Computed values

We ran r²SCAN on oxygen vacancy with 2 incorporated hydrogen atoms near the interface of amorphous Al₂O₃ on amorphous InGaZnO₄ (d_int = 5.1 Å (in a-Al₂O₃, from interface #1)) (remark: one site in one model; a nearby site is lower; a lower state of another sort isn't counted; a lower structure may be missing; not checked against measurements) and found that its E_bind (>0 if bound) with respect to 2 separate H_i at 5.2 Å inside a-Al₂O₃, EF at the a-InGaZnO₄ conduction-band minimum is 0.22 eV.